Computed values

- Hg2SSe (R3m), on the lattice of Cd2SSe: PBEsol (remark: without LO-TO splitting) top zone-centre optical mode 254 1/cm
- Si2GeSn (R3m), +1.6% uniaxial strain along [1-100]: GFN1-xTB (tight binding) (remark: without LO-TO splitting) top zone-centre optical mode 378 1/cm